Simulation summary

ordered In0.5Ga0.5P0.5As0.5 (P3m1, No. 156) (+3% equibiaxial strain in (0001), other strain components zero) was studied in GGA-PBE, where its mean distance to the nearest neighbour equals 2.534 Å, its shortest distance from In to its first shell of neighbours equals 2.599 Å and its longest distance from In to its first shell of neighbours equals 2.707 Å.

ordered In0.5Ga0.5P (P-4m2, No. 115) was studied in r²SCAN, where its transverse speed of sound in a polycrystal equals 3.114 km/s and its elastic Debye temperature equals 362.7 K.

Mg2PBr (P3m1, No. 156) was studied in GGA-PBE, where its bulk modulus equals 47 GPa.

scandium aluminate (C2/m, No. 12) ((001)-plane biaxial strain: +1.5%) was studied in GGA-PBEsol, where its mean electron effective mass equals 1.43 m_e.

BaSrTiSnO6 (F-43m, No. 216) ((001)-plane biaxial strain: -3%) was studied in rigid-ion Morse (force field), where its energy relative to the unstrained cell equals 21.34 meV/atom and its mean in-plane stress, positive in tension equals -9.212 GPa.

Within HSE, niobium nitride (I4_1md, No. 109) is found to have a computed smallest direct gap of 1.229 eV.

Within GGA-PBEsol, B2NP (R3m) (+0.8% uniaxial strain along [0001]) is found to have an energy relative to the unstrained cell of 0.980 meV/atom and a uniaxial stress, positive in tension of 4.603 GPa.

Within GGA-PBE, RuNiGe4 (R-3m) (+3% biaxial strain in the (11-20) plane) is found to have a density of states within about 0.2 eV of the Fermi level of 0.496 states/eV per atom, an energy relative to the unstrained cell of 9.831 meV/atom and a mean in-plane stress, positive in tension of 2.906 GPa.